First-principles data

| compound | functional | remark | distance to the nearest Mo atom (at the step's foot) [Å] | Bader charge (at the step's foot) [e] | magnitude of its Hirshfeld spin moment (at the step's foot) [μB] |
|---|---|---|---|---|---|
| single Mo adatom at an Si-substituted close-packed step of Mo(110), with every second edge atom replaced by Si | r2SCAN+rVV10 | the adatom is metastable, as it's lower once it enters or rearranges the surface; the slab's magnetism may be an artefact; the added element's arrangement is assumed | 2.33 | -0.04 | 0.01 |